[DFT-HSE06] polar-oriented Al0.25Ga0.75N with Si3N4 overlayers, N atom (bonded to 2 Si at 1.74 to 1.75 Å and 1 Al at 1.90 Å; 0.0 Å from the defect's centre; 1.1 Å into the amorphous Si3N4 from the interface at the metal face (0001) of Al0.25Ga0.75N) at an N dangling bond (backed by two Si and one Al) (charge -1; 1.1 Å into the amorphous Si3N4 from the interface at the metal face (0001) of Al0.25Ga0.75N) in a stack (remark: one small model of the interface): q_IAO(N) in the ground state = -1.10 e
[r2SCAN ΔSCF on r2SCAN+rVV10 geometries] bare (10-10) face of GaN, surface Ga atom (bonded to 3 N, and to Ru of the adsorbate; 0.3 Å above the adsorbate-free surface's top heavy atom) beside intact adsorbed RuCp2, coverage 1.01 per nm² (remark: its lab check passed, but had no case like this; partly dissociated, with a bond stretched by over 18%; its calibration, in a metal, may not carry over): Ga 2p3/2 binding energy (referenced to the vacuum level of the adsorbate-free surface, calibrated to one measured line) = 1121.30 eV
[DFT-PBEsol] rutile GeO2 (P4_2/mnm, no. 136), Br_{i} diffusion, path: the lowest for long-range travel, charge -1 (remark: a rival form or path lies close; not checked against measurements): activation volume for migration (positive when the barrier increases with pressure) = 1.4 Å^3, slope of migration energy vs. tensile biaxial strain in the (001) plane = -129 meV/%, minimum strain derivative of the migration barrier over orientations, uniaxial stress along [100] (tensile strain positive) = -37 meV/%, maximum strain derivative of the migration barrier over orientations, uniaxial stress along [100] (tensile strain positive) = -27 meV/%
[DFT-HSE06] zinc-blende GaAs, Ni_{Ga} center, in its lowest form at each charge (remark: a charge isn't stable at this strain): (0/-1) transition level above the valence band maximum under +2% biaxial (001) in-plane strain, for the lowest-energy orientation = -0.071 eV